Task: estimate the one-shot HSE06 on r2SCAN+rVV10 orbitals and geometries result for a Pca2_1 HfO2 (011) slab in vacuum (8 cation layers) (polar axis c, with 3 × (O replaced by 2 F) on each face per 37 Å² cell) (remark: not checked against measurements; includes the effect of the field from its faces' net charge).
Answer: ΔE vs. bulk m-phase (P21/c) and free HF and H2O at 0 K -128.6 meV per cation